DFT results

BaSn3S4 in Pm
functional: r2SCAN+rVV10
mean atomic volume: 26.4 A^3/atom

Cd3Se2S in Cc
functional: vdW-DF-cx
mean atomic volume: 27.2 A^3/atom

CdGaSbTe in Pmn2_1, No. 31
functional: r2SCAN+rVV10
mean atomic volume: 31.3 A^3/atom

ScIrSi2 in Pnma
functional: r²SCAN
mean atomic volume: 15.2 A^3/atom